| Compound | System | Method | Remark | Result |
|---|---|---|---|---|
| aqueous-phase hydrolysis by H2O of the Si–O bond of the SiO_xN_y model cluster Si(NH$_2$)(OH)$_2$-OSiH$_3$ | +3 explicit H2O, pure H2O, associative | ωB97M-V/SMD//B3LYP-D4 | this method missed its lab check | Gibbs energy of the reactant complex relative to the separated reactants (25 °C) 10.1 kJ/mol; Gibbs energy of the first transition state relative to the separated reactants (Si-O forms and 2 H transfers, 25 °C) 56.1 kJ/mol; Gibbs energy of the intermediate relative to the separated reactants (adduct, 25 °C) -10.8 kJ/mol; Gibbs energy of the second transition state relative to the separated reactants (Si-O breaks, 25 °C) 59.7 kJ/mol; Gibbs energy of the product complex relative to the separated reactants (25 °C) 10.3 kJ/mol |
| Si-C bond breaking by aqueous F⁻ etchant on SiC or SiCO (both represented by the Si(CH$_2$SiH$_3$)(OH)$_2$-CH$_2$SiH$_3$ cluster) | 1 M etchant, 3 more waters treated explicitly, associative channel | r2SCAN-D4/SMD//B3LYP-D4 | this method missed its lab check | Gibbs energy of the reactant complex relative to the separated reactants (25 °C) 10.7 kJ/mol; Gibbs energy of the first transition state relative to the separated reactants (Si-F forms, 25 °C) 51.2 kJ/mol; Gibbs energy of the intermediate relative to the separated reactants (adduct, 25 °C) 48.5 kJ/mol; Gibbs energy of the second transition state relative to the separated reactants (Si-C breaks and H transfer, 25 °C) 134.3 kJ/mol; Gibbs energy of the product complex relative to the separated reactants (25 °C) -62.3 kJ/mol |